Simulation summary

With LAK on r²SCAN geometries, we obtain for an O atom (bonded to 1 In, 1 Ga and 1 Zn; 3.60 Å from the defect) at an O vacancy (charge 0; the missing O was bonded to 1 In and 3 Zn; nearest metals Zn at 1.8 Å, In at 1.9 Å, Zn at 2.3 Å and Zn at 2.7 Å) in amorphous InGaZnO₄ with a low mass density of 5.24 g cm⁻³ (remark: such values missed their lab check; a learned potential made the glass) a ¹⁷O quadrupole coupling C_Q (eQV_zz/h) of 4.37 MHz.